{"formula": "BaSb2AlGaO7", "sg": "R3", "xc": "SevenNet-0 (machine-learned potential)", "cell volume per atom [A^3/atom]": 18.2}
{"formula": "Cd2HgTe3", "sg": "Cc", "xc": "r²SCAN", "cell volume per atom [A^3/atom]": 35.4}
{"formula": "Zr2NiSi2", "sg": "C2/m", "xc": "PET-OMat-S (machine-learned potential)", "cell volume per atom [A^3/atom]": 16.1}
{"formula": "Nb6CuP2", "sg": "P-62m", "xc": "MACE-MPA-0 (machine-learned potential)", "cell volume per atom [A^3/atom]": 15.8}